{"compound": "a shorted capacitor of tetragonal (P4mm) BaTiO3 (001) between RuO2-ended SrRuO3(001) electrodes", "system": "17 cation planes thick, ending in BaO, cubic perovskite SrRuO3 strained to fit the film, abrupt single-domain model, with La in place of all the outermost cations at its top interface, polarized away from the top interface", "method": "PBEsol on r²SCAN+rVV10 geometries", "remark": "not checked against measurements; sensitive to spin; a band edge is near the Fermi level in r2SCAN+rVV10, so carriers may spill into the film", "out-of-plane electric field in the film (negative if it opposes the polarization) [MV/cm]": -0.7}
{"compound": "MFM capacitor at V = 0 (film: Pca21 Hf₀.₅Zr₀.₅O₂ (001), both electrodes: W (110))", "system": "8 cation planes thick, ordered alloy, bcc W strained to fit the film, abrupt single-domain model, polarization counted from cubic fluorite, with W in place of all the outermost cations and 1 O added for each outermost cation at its top interface, polarized away from the top interface", "method": "TASK on r²SCAN+rVV10 geometries", "remark": "not checked against measurements; the film became distorted at an interface", "out-of-plane electric field in the film (negative if it opposes the polarization) [MV/cm]": -2.0}
{"compound": "a shorted capacitor of polar (Pca21) Hf0.5Zr0.5O2 (001) between Mo(110) electrodes", "system": "8 cation planes thick, ordered alloy, bcc Mo strained to fit the film, abrupt single-domain model, polarization counted from cubic fluorite, with 1/2 F added for each outermost cation at its top interface, polarized away from the top interface", "method": "RPBE on r²SCAN+rVV10 geometries", "remark": "not checked against measurements", "out-of-plane electric field in the film (negative if it opposes the polarization) [MV/cm]": 0.6}